DFT results

[r2SCAN+rVV10] LiInSi2As4 [#82]: D_calc = 4.38 g/cm³, decomposition energy ΔEd (compound minus competing phases) = -2 meV atom⁻¹, energy of cohesion = 3.58 eV atom⁻¹